Calculated properties

Ba4Mg5Y [P4/mmm], (110) surface, 8.7 Å film / GGA-PBEsol / electronic DOS in a window of about ±0.2 eV centered on the Fermi energy 1.291 states/eV per atom
InAlP2 [P-4m2, #115], Ar_{i}⁰ defect, 32-atom supercell / r²SCAN / largest displacement magnitude among host-lattice atoms 0.183 Å
AgSn5 [Fmmm, #69], Vac_{Sn}⁰ defect (13-fold site), Ag-rich case, periodic cell with 24 atoms / BEEF-vdW (remark: doubtful: it includes the strain energy of another functional's geometry) / ΔE_f 0.23 eV
La2CN3Cl [Cmmm, #65], Vac_{Cl}⁰ defect, 28-atom supercell / HLE16 / M_tot per cell 0.995 μB / maximum local spin moment 0.234 μB
MoPt2Cu [P4/mmm, #123] / EAM (force field) / elastic constant C44 74.35 GPa / Poisson's ratio (Voigt–Reuss–Hill average) 0.388 / isotropic aggregate V_P 4.024 km/s / v_t (polycrystal) 1.723 km/s / elastic Debye temperature θ_D 238.7 K
Zr3TiS8 [R-3m, #166] / rVV10 / mean atomic volume 22.8 Å^3/atom
SrRhIrGe2 [I-4m2], neutral Ge-on-Rh antisite, 25-atom cell / r²SCAN / average nearest-neighbor outward relaxation at the defect site 0.065 Å / largest displacement magnitude among host-lattice atoms 0.084 Å
Mg4ZnGa (110) surface [P4/mmm, #123], film thickness 11.5 Å / GGA-PBEsol (remark: doubtful) / electronic DOS in a window of about ±0.2 eV centered on the Fermi energy 0.492 states/eV per atom
CaPtIn5 [P4/mmm, #123], Fe_{Pt} defect, site fraction 1/4 / PBEsol+DMFT / highest long-lived on-site d-electron moment in the paramagnetic (PM) phase 1.567 μB / largest instantaneous d-electron local moment 2.188 μB
KNa2BiBr6 [R3, #146], Li_{Na} defect (site 2 of 2), site fraction 1/6 / GGA-PBEsol / substitution energy 0.14 eV
RaO (110) surface [Fm-3m, #225], film thickness 22.1 Å / N12-SX (remark: doubtful: the result may have an error that comes from the set-up or the analysis) / theoretical lowest direct bandgap 1.956 eV
NbPd (110) surface [P4/mmm, #123], film thickness 5.9 Å / GGA-PBEsol / workfunction 4.39 eV